Simulation summary

the (110) IrBiSe surface in No. 198 (outermost layer Bi, subsurface IrBiSe) was studied in DFT-r2SCAN, where its γ_surf equals 1.3 J/m^2.
Within DFT-r2SCAN, the (010) Ga2PdDy surface in No. 63 (outermost layer Dy, subsurface 2 Ga) is found to have a γ_surf of 1.2 J/m^2.
Within DFT-r2SCAN, the (010) IrEu2LiO6 surface in No. 14 (outermost layer O, subsurface O) is found to have a γ_surf of 1.1 J/m^2.
Within DFT-r2SCAN, the (10-11) ordered Mg0.25Zn0.75 surface in No. 166 (outermost layer half a plane of Mg, subsurface Zn) is found to have a γ_surf of 0.9 J/m^2.
the (11-1) BaGe2F6 surface in No. 15 (outermost layer F, subsurface F (out of GeF), Ge (out of GeF) and F) was studied in DFT-r2SCAN, where its γ_surf equals 0.2 J/m^2.
the (001) LuBa2O4 surface in No. 139 (outermost layer O, subsurface Ba) was studied in DFT-r2SCAN, where its γ_surf equals 0.5 J/m^2.
Within DFT-r2SCAN, the (001) SrVO6P surface in No. 14 (outermost layer O, subsurface Sr) is found to have a γ_surf of 0.7 J/m^2.
The (001) surface of Mo2Cr3C2 in C2/m (ending in half a plane of Cr over Mo) was studied in DFT-r2SCAN, where its γ_surf equals 2.9 J/m^2.
The (001) surface of CdZnSe2 in P-4m2 (ending in half a plane of Cd over Se) was studied in r²SCAN+rVV10, where its γ_surf equals 0.7 J/m^2.
The (114) surface of Sc3Zn5 in I4/mmm (ending in Sc2Zn3 over ScZn2) was studied in DFT-r2SCAN, where its γ_surf equals 1.4 J/m^2.
the (01-12) InP3 surface in No. 166 (outermost layer 2 P, subsurface P) was studied in DFT-r2SCAN, where its γ_surf equals 0.8 J/m^2.
The (10-10) surface of Cr2GaN in P63/mmc (ending in Ga over 2 Cr) was studied in DFT-r2SCAN, where its γ_surf equals 1.5 J/m^2.
the (001) GaZn2AgO4 surface in No. 121 (outermost layer half a plane of Zn, subsurface 2 O) was studied in DFT-r2SCAN, where its γ_surf equals 1.4 J/m^2.
Within DFT-r2SCAN, the (10-10) ErO3H3 surface in No. 176 (outermost layer O, subsurface 2 H) is found to have a γ_surf of 0.4 J/m^2.
The (0001) surface of Sr3Ru(CN)3 in P63/m (ending in Sr3Ru(CN)3 over Sr3Ru(CN)3) was studied in DFT-r2SCAN, where its γ_surf equals 0.5 J/m^2.
the (101) Th2S3-type Ti2O3 surface in No. 62 (outermost layer O, subsurface O and Ti) was studied in r²SCAN+U, where its γ_surf equals 1.4 J/m^2.
the (111) PrAs surface in No. 225 (outermost layer half a plane of Pr, subsurface As) was studied in r²SCAN+rVV10, where its γ_surf equals 1.8 J/m^2.
Within DFT-r2SCAN, the (100) ordered Ta0.375Nb0.625 surface in No. 123 (outermost layer half a plane of Ta2Nb2, subsurface TaNb3) is found to have a γ_surf of 2.7 J/m^2.
Within DFT-r2SCAN, the (31-2) Ni8Co3 surface in No. 12 (outermost layer Ni8Co3, subsurface Ni8Co3) is found to have a γ_surf of 2.2 J/m^2.
the (10-10) SnZnLa surface in No. 194 (outermost layer 0.5 La (out of 2 La), subsurface Zn (out of ZnSn), Sn (out of ZnSn), 1.5 La (out of 2 La) and ZnSn) was studied in DFT-r2SCAN, where its γ_surf equals 1.3 J/m^2.
The (11-1) surface of ZrSi2O6 in C2/c (ending in O over Si) was studied in DFT-r2SCAN, where its γ_surf equals 1.0 J/m^2.
the (001) B27 FeB surface (outermost layer FeB, subsurface FeB) was studied in DFT-r2SCAN, where its γ_surf equals 2.7 J/m^2.
the (100) half-Heusler SnPtTi surface (outermost layer half a plane of Pt, subsurface TiSn) was studied in DFT-r2SCAN, where its γ_surf equals 1.9 J/m^2.
the (011) kieserite-type ZnSeO4·H2O surface (outermost layer O (out of 3 O), subsurface 2 O (out of 3 O) and SeH) was studied in DFT-r2SCAN, where its γ_surf equals 0.4 J/m^2.
Within DFT-r2SCAN, the (001) Pt3Ni surface in No. 65 (outermost layer half a plane of NiPt, subsurface 2 Pt) is found to have a γ_surf of 2.1 J/m^2.
The (10-12) surface of PtZn2Ga in P63/mmc (ending in PtZn over Zn2Ga2) was studied in DFT-r2SCAN, where its γ_surf equals 1.1 J/m^2.
the (100) SrSeO3 surface in No. 62 (outermost layer O, subsurface Se) was studied in DFT-r2SCAN, where its γ_surf equals 0.3 J/m^2.
Within r²SCAN+rVV10, the (401) surface of CaSb2O4 in C2/m (ending in Sb (out of CaSb) over O (out of SbO2), O, SbO (out of SbO2), Ca (out of CaSb) and O) is found to have a γ_surf of 0.4 J/m^2.
Within DFT-r2SCAN, the (100) Ir4LaB4 surface in No. 86 (outermost layer half a plane of La, subsurface Ir) is found to have a γ_surf of 1.7 J/m^2.
Within DFT-r2SCAN, the (110) CsCl-type AlIr surface (outermost layer AlIr, subsurface AlIr) is found to have a γ_surf of 2.0 J/m^2.
Within r²SCAN+rVV10, the (10-110) SnBi2Te4 surface in No. 166 (outermost layer Te, subsurface Bi) is found to have a γ_surf of 0.4 J/m^2.
Within r²SCAN+rVV10, the (110) NaCl-type SnSb surface (outermost layer half a plane of SnSb, subsurface SnSb) is found to have a γ_surf of 0.7 J/m^2.